{"formula": "YScIn2N4", "sg": "Cm", "xc": "r2SCAN", "heat of formation [eV/atom]": -1.0}
{"formula": "ordered Ga0.8Al0.2P(100) surface", "sg": "I-4m2, tetragonal", "case": "d_slab = 3.9 Å", "xc": "PBE+D3(BJ)", "theoretical E_g (direct) [eV]": 2.044}
{"formula": "NiCoZrSi2(100) surface", "sg": "I-4m2, tetragonal", "case": "d_slab = 3.7 Å", "xc": "LDA", "WF [eV]": 4.6}
{"formula": "Al2B4PN5", "sg": "C222, orthorhombic", "case": "neutral O interstitial, 24-atom cell, chemical potentials of the pure elements", "xc": "PBE+D3", "remark": "doubtful: it includes the strain energy of another functional's geometry", "formation enthalpy [eV]": 0.8}
{"formula": "ordered Ge0.1875Si0.8125", "sg": "Cm, monoclinic", "case": "neutral vacancy on the Ge sublattice (site 3 of 3), 32-atom host supercell, Si-rich regime", "xc": "PBE", "formation enthalpy [eV]": 3.4}
{"formula": "Pb3C2Ge", "sg": "C2221", "xc": "PBEsol", "heat of formation [eV/atom]": 1.2}
{"formula": "ordered Ge0.875Si0.125", "sg": "Pmn2_1, orthorhombic", "case": "substitutional Sb on the Si site, 1 out of 4", "xc": "r2SCAN", "substitution energy E_sub [eV]": 0.8}
{"formula": "ZnRhIrGe(110) surface", "sg": "F-43m, cubic", "case": "d_slab = 8.6 Å", "xc": "PBE", "mean distance to the closest neighbouring atom [Å]": 2.561, "distance between the top and bottom atomic planes of the slab [Å]": 7.063, "minimum interatomic distance [Å]": 2.497}
{"formula": "Zr2Si(100) surface", "sg": "I4/mcm, tetragonal", "case": "d_slab = 6.6 Å", "xc": "PBE", "DOS within ~0.2 eV of E_F [states/eV per atom]": 0.901}
{"formula": "Sc3C2F", "sg": "P-3m1", "case": "(11-20) surface, 6.6 Å film", "xc": "HSE06", "theoretical E_g (direct) [eV]": 1.491}
{"formula": "RuWO4(010) surface", "sg": "Cmmm, orthorhombic", "case": "d_slab = 10.2 Å", "xc": "PBEsol", "mean distance to the closest neighbouring atom [Å]": 1.938, "distance between the top and bottom atomic planes of the slab [Å]": 9.524, "minimum interatomic distance [Å]": 1.919}
{"formula": "MoBaO3", "sg": "Cmmm, orthorhombic", "case": "with +2% equibiaxial strain parallel to (110) in the ordered crystal's frame", "xc": "PBEsol", "unit-cell edge length a [Å]": 5.574, "b lattice parameter [Å]": 5.786, "c-axis length [Å]": 4.091}
{"formula": "stibnite Sb2S3", "sg": "Pnma, orthorhombic", "case": "ultrathin sheet, 1-layer-thick film", "xc": "PBE+D3(BJ)", "E_vac − E_VBM [eV]": 5.4}
{"formula": "Mg5ZnO6", "sg": "Cm", "case": "neutral Li interstitial, 36-atom cell", "xc": "PBEsol", "largest host-atom relaxation distance [Å]": 0.189}
{"formula": "AlSc2N3(001) surface", "sg": "Immm, orthorhombic", "case": "d_slab = 9.2 Å", "xc": "PBE", "E_surf [J/m2]": 2.5}
{"formula": "Ni2Cu3Al5", "sg": "Cm", "xc": "PW91", "remark": "doubtful: it includes the strain energy of another functional's geometry", "heat of formation [eV/atom]": -0.4}